Simulation summary

- α-quartz SiO2(0001) with 9.7 geminal silanols per nm², etch step (*O)SiF3 + CH3F(g) → *OCH3 + SiF4(g) (CH3F breaking the last Si-O back bond; once the site has reacted with 1 HF), 1.44 nm² cell: HSE06-D3(BJ)//r²SCAN+rVV10 with a ωB97M-V cluster correction (remark: r2SCAN+rVV10 missed its lab check on barriers; other bonds change too) barrier height ΔE‡ above the adsorbed pre-reaction complex 4.21 eV, relative TS energy (separated reactants = 0) 3.85 eV, energy barrier for the back reaction from the adsorbed product complex 3.71 eV
- hydroxylated h-La2O3(0001) with 10.0 OH/nm², reaction O-H* + LaCp3 → O-La(C5H5)2* + CpH (first ligand exchange), 1.20 nm² cell: HSE06-D3(BJ)//r²SCAN+rVV10 (remark: r2SCAN+rVV10 missed its lab check on barriers; a barrierless path may exist; a higher saddle may lie on the way) ΔE‡ (from the adsorbed state) 0.68 eV, saddle-point energy relative to the separated reactants -1.71 eV, reverse barrier height with respect to the products in their adsorbed state 0.20 eV, energetic span of the reaction path, desorption included (largest rise from any state to a later one) 1.21 eV
- Cl-covered Ge(001)-2×1, reaction GeH4(g) + Cl* → GeH3* + HCl(g) (exchange with a surface group; the two bonds swap partners) at a surface Ge atom, 2.56 nm² cell: r²SCAN+rVV10 (remark: not checked against measurements) ΔE‡ (from the adsorbed state) 1.37 eV, saddle-point energy relative to the separated reactants 1.25 eV, reverse barrier height with respect to the products in their adsorbed state 1.36 eV, energetic span of the reaction path, desorption included (largest rise from any state to a later one) 1.37 eV
- β-ZrF4(100) surface, ligand transfer F* + SiFCl3 → Cl* + SiF2Cl2, which hands Cl to a top Zr atom (originally bonded to 6 F), 1.54 nm² cell: RPBE//r²SCAN+rVV10 (remark: r2SCAN+rVV10 missed its lab check on barriers) barrier height measured from the adsorbed state 1.29 eV, transition-state energy vs. reactants at infinite separation 1.71 eV, energy barrier of the back reaction from the adsorbed products 1.05 eV, effective barrier including desorption, defined as the largest rise from any state to a later state 1.71 eV
- bare GaAs(110), etch step (*AsH)(*F)GaF2 → the surface without it + GaF3(g) (GaF3 leaving; once the site has reacted with 3 HF), 1.35 nm² cell: rev-vdW-DF2//r²SCAN+rVV10 (remark: not checked against measurements; it's only for a move to another site; the saddle may be that of another motion) activation energy Ea 0.54 eV, energy barrier for the back reaction from the adsorbed product complex 0.52 eV, overall reaction barrier, taken as the greatest climb from any state to a later one on the energy profile including desorption 1.68 eV
- otherwise hydrogen-covered germanium (001)-(2×1) surface, reaction SiH2Cl2(g) → SiH2Cl* + Cl* (dissociative adsorption; SiH2Cl goes to the P atom and Cl to the Ge atom) at the two atoms of one dimer (bare Ge and bare P), 2.56 nm² cell: HSE06-D3(BJ)//r²SCAN+rVV10 (remark: r2SCAN+rVV10 missed its lab check on barriers) ΔE‡ (from the adsorbed state) 0.39 eV, saddle-point energy relative to the separated reactants -0.18 eV, activation energy of the reverse reaction 0.32 eV, overall activation energy, largest rise from any state to a later one 0.39 eV
- AlN(10-10), with one NH2 on each top Al and one H on each top N, etch step *Al + *NH2 + HCl(g) + H2O(g) → *Al-Cl + H2O(g) + NH3(g) (HCl turning NH2 into NH3, with H2O as the proton's relay), 0.93 nm² cell: rev-vdW-DF2//r²SCAN+rVV10 (remark: not checked against measurements; a higher saddle may lie on the way; the saddle covers only a later part of the step) barrier height above the first point on the reaction path 1.27 eV, relative TS energy (separated reactants = 0) -0.93 eV, overall reaction barrier, taken as the greatest climb from any state to a later one on the energy profile including desorption 1.32 eV
- H-passivated Si(111), reaction GeCl2(g) + H* → GeHCl2* (insertion in a surface bond) at a surface Si atom, 1.15 nm² cell: ωB97M-V//r²SCAN+rVV10 with a CCSD(T) cluster correction (remark: not checked against measurements) ΔE‡ (from the adsorbed state) 1.13 eV, saddle-point energy relative to the separated reactants 0.78 eV, activation energy of the reverse reaction 1.74 eV, overall activation energy, largest rise from any state to a later one 1.13 eV
- amorphous SrTiO3 network, reaction Ti-O + NH3 → Ti-NH2 + H-O of one molecule with one Ti-O bond, at one 1.83 Å bond picked as typical, with the attacked Ti bonded to 5 O, and the leaving O to 2 Ti and 2 Sr at angles of 90°, 94° and 129° to the bond: PBE0-D3(BJ) on r²SCAN+rVV10 geometries (remark: barely checked against measurements; a learned potential made the glass; other bonds change too; probably about 0.2 eV too low, to judge by coupled cluster on molecules; the search is unsure in glasses with a metal; includes the molecule's move from another atom, where it may react more easily; the attacked bond doesn't fully break) activation energy Ea from the lowest-energy pre-reaction state at the bond 1.13 eV
- rutile TiO2(110) after chlorination to a terminal Cl density of 2.6/nm² and a bridging Cl density of 2.6/nm², etch step *TiCl2 + *O + HF(g) + H2O(g) → *TiCl2-F + *O-H + H2O(g), where F is shared with Ti (HF splitting its H-F bond over TiCl2 and O, with H2O as the proton's relay), at a site where one Ti atom starts bonded to O at 1.83, O at 1.84, O at 1.96, O at 2.01, Cl at 2.47, Cl at 2.50 Å, 1.15 nm² cell: ωB97M-V//r²SCAN+rVV10 (remark: not checked against measurements; a barrierless path may exist; a higher saddle may lie on the way; includes the strain of a crowded layer; sensitive to the slab's thickness; the barrier may be largely the molecule's release from another site; the saddle covers only a later part of the step) barrier height measured from the adsorbed state 1.16 eV, transition-state energy vs. reactants at infinite separation -1.05 eV
- amorphous As2Se3 network, reaction As-Se + NH3 → As-NH2 + H-Se of one molecule with one As-Se bond, mean over 3 typical bonds: r²SCAN on r²SCAN+rVV10 geometries (remark: barely checked against measurements; a learned potential made the glass; probably about 0.2 eV too low, to judge by coupled cluster on molecules; at some sites the attacked bond doesn't fully break; a higher saddle may lie on the way; at some sites a higher saddle may lie on the way; at some sites it includes the molecule's move from another atom, where it may react more easily) activation energy Ea from the lowest-energy pre-reaction state at the bond 1.42 eV
- hydroxylated α-Al2O3(0001), with 15.3 bridging OH per nm², reaction O-AlMeCl* + H2O2 → O-AlCl(OMe)* + H2O (oxidant's insertion; following O-H* + AlMe2Cl → O-AlMeCl* + CH4; the grafted Al is bonded to one O and two OH of the surface), 1.37 nm² cell: HSE06-D3(BJ)//r²SCAN+rVV10 (remark: not checked against measurements; a structure isn't fully relaxed) intrinsic activation energy (adsorbed state to transition state) 0.94 eV, relative energy of the TS (separated reactants = 0) 0.25 eV, back-reaction barrier from the surface-bound products 4.99 eV
- SiOₓ glass (x = 1.5, simulated as Si44O66), reaction Si-Si + HCl → Si-Cl + H-Si of one molecule with one Si-Si bond, at the bond with the lowest transition state found: rev-vdW-DF2 on r²SCAN+rVV10 geometries (remark: barely checked against measurements; the glass is a bond-switching model; probably about 0.2 eV too low, to judge by coupled cluster on molecules) activation energy Ea from the lowest-energy pre-reaction state at the bond 1.12 eV
- β-Si3N4(0001) functionalized with 6.0 NH2 and 6.0 NH per square nanometer, reaction N-H* + Ti(C5Me5)(OMe)3 → N-Ti(C5Me5)(OMe)2* + MeOH (first ligand exchange), 1.50 nm² cell: r²SCAN+rVV10 (remark: this method missed its lab check on barriers) intrinsic activation energy (adsorbed state to transition state) 1.31 eV, relative energy of the TS (separated reactants = 0) 0.39 eV, back-reaction barrier from the surface-bound products 0.78 eV, overall barrier for reaction and desorption, taken as the largest uphill energy difference from any earlier to any later state 1.31 eV
- Si(110) surface with all other surface sites capped by H, reaction I* + H* → HI(g) (recombinative desorption) at two top atoms that face each other across a trough (Ge-I and Ge-H), 1.25 nm² cell: r²SCAN+rVV10 (remark: this method missed its lab check on barriers; no saddle was found) energy barrier 2.66 eV
- hydroxylated monoclinic ZrO2(001) surface bearing 7.5 bridging OH per nm², reaction O-H* + TaCl5 → O-TaCl4* + HCl (first ligand exchange), 1.07 nm² cell: r²SCAN+rVV10 (remark: this method missed its lab check on barriers; a higher saddle may lie on the way; a lower path may exist; the saddle may be that of another motion) activation energy barrier relative to an intermediate state 1.49 eV, relative energy of the TS (separated reactants = 0) -1.10 eV, reverse barrier from an intermediate 1.29 eV
- hydroxylated m-HfO2(-111) surface with 2.3 nm⁻² terminal OH, 2.3 nm⁻² bridging OH and 2.3 nm⁻² H2O, reaction O-H* + SiCl4 → O-SiCl3* + HCl (first ligand exchange), 1.31 nm² cell: RPBE//r²SCAN+rVV10 (remark: r2SCAN+rVV10 missed its lab check on barriers; a higher saddle may lie on the way; other bonds change too; the saddle covers only part of the step) Ea (largest rise from a local minimum to a saddle point) 0.52 eV, relative energy of the TS (separated reactants = 0) 0.85 eV, overall barrier for reaction and desorption, taken as the largest uphill energy difference from any earlier to any later state 0.88 eV
- OH-terminated a-InGaZnO4, 6.9 OH/nm², etch step *In + *OH + HCl(g) + H2O(g) → *In-Cl + H2O(g) + H2O(g) (HCl turning OH into H2O, with H2O as the proton's relay, with its Cl going to In), 1.16 nm² cell: r²SCAN+rVV10 (remark: not checked against measurements; a higher saddle may lie on the way; no saddle was found; one patch of a glass that a learned potential made; the barrier from the intact adsorbed state is unknown; the saddle covers only a later part of the step; the surface is metastable, as it has a lower form) forward activation energy, relative to the initial state (IS) 0.00 eV
- hydroxylated bixbyite In2O3(111) with 3.4×10¹⁴ cm⁻² bridging OH groups, reaction O-H* + InMe2(OiPr) → O-InMe(OiPr)* + CH4 (first ligand exchange), 1.78 nm² cell: rev-vdW-DF2//r²SCAN+rVV10 (remark: r2SCAN+rVV10 missed its lab check on barriers) ΔE‡ (from the adsorbed state) 1.41 eV, saddle-point energy relative to the separated reactants -0.83 eV, reverse barrier height with respect to the products in their adsorbed state 1.33 eV
- H-precovered GaN(0001), reaction site excepted, reaction NH3(g) + C2H5* → NH2* + C2H6(g) (exchange with a surface group; the molecule's H atom bonds to the surface group's C atom, and the rest of the molecule stays on the surface) at a surface Ga atom, H on three top atoms in four, a neighbouring Ga bears H, 1.05 nm² cell: RPBE//r²SCAN+rVV10 (remark: not checked against measurements; the barrier may be largely the molecule's release from another site) ΔE‡ (from the adsorbed state) 1.40 eV, saddle-point energy relative to the separated reactants 0.24 eV, reverse barrier height with respect to the products in their adsorbed state 0.52 eV
- otherwise uncovered (11-20) surface of InN, reaction CH3* → CH2* + H* (decomposition of an adsorbed fragment; the group's H moves to a surface N atom that is three or more bonds from its site, and its C atom bonds to a surface In atom that is two bonds from its site) at two bonded surface atoms (In-CH3 and N-H), 1.40 nm² cell: rev-vdW-DF2//r²SCAN+rVV10 (remark: r2SCAN+rVV10 missed its lab check on barriers) energy barrier 1.29 eV, activation energy of the reverse reaction 0.51 eV
- otherwise H-covered Ge(001)-2×1, reaction Br* + H* → HBr(g) (recombinative desorption) at the two atoms of one dimer (Ge-Br and Sn-H), 2.56 nm² cell: rev-vdW-DF2//r²SCAN+rVV10 (remark: r2SCAN+rVV10 missed its lab check on barriers; no saddle was found) energy barrier 1.52 eV
- amorphous Si2N2O, reaction Si-O + H2S → Si-SH + H-O of one molecule with one Si-O bond, at one 1.64 Å bond picked as typical, with the attacked Si bonded to 1 O and 3 N, and the leaving O to 2 Si at an angle of 114° to the bond: r²SCAN+rVV10 (remark: barely checked against measurements; a learned potential made the glass; other bonds change too; probably about 0.2 eV too low, to judge by coupled cluster on molecules; the highest of 2 saddles; includes the molecule's move from another atom, where it may react more easily; the attacked bond doesn't fully break) activation energy Ea from the lowest-energy pre-reaction state at the bond 2.04 eV
- hydroxylated rutile SnO2(110) with terminal OH at 4.7 nm⁻² and bridging OH at 4.7 nm⁻², reaction O-H* + O-SnI3* → (O)2SnI2* + HI (later ligand exchange; following O-H* + SnI4 → O-SnI3* + HI; the grafted Sn is bonded to one O and one OH of the surface), 1.29 nm² cell: HSE06-D3(BJ)//r²SCAN+rVV10 (remark: r2SCAN+rVV10 missed its lab check on barriers; a lower path may exist; sensitive to the slab's thickness; the saddle may be that of another motion) energy barrier 1.22 eV, reverse activation barrier, largest minimum-to-saddle rise 0.03 eV, energetic span of the reaction path, desorption included (largest rise from any state to a later one) 1.57 eV